First-principles data

Ta2Se (space group P4/nmm), -2.4% uniaxial strain along [110], other dimensions held by r²SCAN+D3(BJ) → minimum optical phonon frequency ω_min at the Γ point (imaginary modes negative) 46.58 cm⁻¹
Sn3Se2Te (space group C2/c) by PET-MAD-S 1.6 (machine-learned potential) → minimum optical phonon frequency ω_min at the Γ point (imaginary modes negative) -52.32 cm⁻¹
CsY2TlSe4 (space group P-6m2) by MACE-MPA-0 (machine-learned potential) → minimum optical phonon frequency ω_min at the Γ point (imaginary modes negative) 33.54 cm⁻¹
MgNiO2 (space group P4/mmm) by MACE-MPA-0 (machine-learned potential) → minimum optical phonon frequency ω_min at the Γ point (imaginary modes negative) 196.3 cm⁻¹